{"compound": "Zn adatom on bare TiN(111), Ti-terminated", "system": "unreacted on the surface", "method": "PBEsol", "remark": "the same calculation in r2SCAN+rVV10 missed its lab check; the slab's magnetism may be an artefact", "adsorption energy relative to the isolated gas-phase atom (positive = exothermic) [eV]": 1.88}
{"compound": "single iron adatom on the hydrogen-terminated (111) surface of silicon (one hydrogen atom per top-layer atom)", "system": "surface reaction allowed", "method": "PBEsol", "remark": "the same calculation in r2SCAN+rVV10 missed its lab check; it reacts with the surface, and a lower structure may well be missing", "adsorption energy relative to the isolated gas-phase atom (positive = exothermic) [eV]": 3.73}